DFT results

With LAK, we obtain for Cd2SeO (space group P-4m2) (remark: doubtful: the cell and its end members may not have kept one structure) an alloy formation enthalpy from the F-43m parent compounds CdSe and CdO of 104.9 meV per atom.